Simulation summary

carbon (C) (R-3m, no. 166), +1.2% uniaxial strain along [0001] by rVV10 (remark: doubtful: the k-mesh, or the interpolation on it, may be too coarse; without LO-TO splitting) => highest Γ-point phonon frequency 1551 cm⁻¹; vs experimental value: unstrained C (diamond, Fd-3m): highest zone-centre phonon 1332 cm⁻¹ (single crystal, Raman)
Mg4IrCu (I422), at 2.5 GPa by PET-OMAD-S (machine-learned potential) (remark: without LO-TO splitting) => highest Γ-point phonon frequency 310 cm⁻¹
SiSn (P63mc, no. 186) by MACE-MPA-0 (machine-learned potential) (remark: without LO-TO splitting) => highest Γ-point phonon frequency 307 cm⁻¹
Be2ZnHgSe4 (I-4) by PBEsol (remark: without LO-TO splitting) => highest Γ-point phonon frequency 518 cm⁻¹
Sn2GeSSe5 (P3m1) by r2SCAN+rVV10 (remark: without LO-TO splitting) => highest Γ-point phonon frequency 326 cm⁻¹
CdZn3O4 (R-3m, no. 166) by MACE-MPA-0+D3(BJ) (machine-learned potential) (remark: without LO-TO splitting) => highest Γ-point phonon frequency 510 cm⁻¹
Cs3F2Br (P-3m1, no. 164), -3% biaxial strain in the (10-10) plane by r²SCAN (remark: without LO-TO splitting) => highest Γ-point phonon frequency 203 cm⁻¹
MgHg2Zn3Te6 (P3m1) by PBEsol (remark: without LO-TO splitting) => highest Γ-point phonon frequency 273 cm⁻¹
As2Se3 (C2/m), -1.5% uniaxial strain along [010], other dimensions held by rVV10 (remark: without LO-TO splitting) => highest Γ-point phonon frequency 230 cm⁻¹
K2SnSe3 (P-1, no. 2), -1% biaxial strain in the (001) plane by PBEsol (remark: without LO-TO splitting) => highest Γ-point phonon frequency 261 cm⁻¹
BeZnGe2As4 (I-4, no. 82), +4.5% shear strain between [100] and [001] by PET-MAD-S 1.6+D3(BJ) (machine-learned potential) (remark: without LO-TO splitting) => highest Γ-point phonon frequency 529 cm⁻¹
LaPtIn3 (I4mm, no. 107), +2% biaxial strain in the (001) plane, other dimensions held by r²SCAN (remark: without LO-TO splitting) => highest Γ-point phonon frequency 174 cm⁻¹